gas-phase reaction Y(Me-amd)3 → Y(Me-amd)2 + Me-amd, Me-amd: N,N'-dimethylacetamidinato by a collision-limit estimate on r2SCAN-D4//PBE0-D3(BJ) (remark: not checked against measurements) -> log₁₀ of the upper-bound high-pressure-limit rate coefficient in s⁻¹ at 200 °C -28.9, log₁₀ of the upper-bound high-pressure-limit rate coefficient in s⁻¹ at 300 °C -20.3, log₁₀ of the upper-bound high-pressure-limit rate coefficient in s⁻¹ at 400 °C -14.2
gas-phase reaction W(PF3)5 → W(PF3)4 + PF3 by a collision-limit estimate on PBE0-D3(BJ) (remark: not checked against measurements) -> log₁₀ of the upper-bound high-pressure-limit rate coefficient in s⁻¹ at 200 °C -3.0, log₁₀ of the upper-bound high-pressure-limit rate coefficient in s⁻¹ at 300 °C 0.8, log₁₀ of the upper-bound high-pressure-limit rate coefficient in s⁻¹ at 400 °C 3.5
gas-phase reaction [Sr(OMe)2]2 → 2 Sr(OMe)2 by a collision-limit estimate on CCSD(T)//PBE0-D3(BJ) (remark: not checked against measurements) -> log₁₀ of the upper-bound high-pressure-limit rate coefficient in s⁻¹ at 400 °C -0.2
the gas-phase reaction CuBr → Cu + Br by a collision-limit estimate on CCSD(T)//PBE0-D3(BJ) (remark: not checked against measurements; the program warned about an electronic state) -> log₁₀ of the upper-bound high-pressure-limit rate coefficient in s⁻¹ at 200 °C -20.8, log₁₀ of the upper-bound high-pressure-limit rate coefficient in s⁻¹ at 300 °C -14.6, log₁₀ of the upper-bound high-pressure-limit rate coefficient in s⁻¹ at 400 °C -10.3